First-principles data

* subsurface interstitial F under the Ru/Si-terminated CsCl-type RuSi(110) surface, the most weakly bound atom of an adsorbed layer of 5.5 F atoms/nm² (4 per cell), with the others left on the surface, most stable site 2.15 to 4.3 Å deep: rev-vdW-DF2 (remark: this method missed its lab check on pure metals; a host atom moved far off its site; metastable, as a structure with a displaced host atom lies lower; reference state: metastable, as a structure with another adatom moved lies lower) E − E(F on surface) 4.37 eV
* subsurface interstitial F under the Si-terminated ZrSi2(021) surface, axes c < a < b, the most weakly bound atom of an adsorbed layer of 9.8 F atoms/nm² (6 per cell), with the others left on the surface, most stable site 2.58 to 5.16 Å deep: r2SCAN+rVV10 on rescaled rev-vdW-DF2 geometries (remark: the same calculation in rev-vdW-DF2 missed its lab check on pure metals) E − E(F on surface) 2.86 eV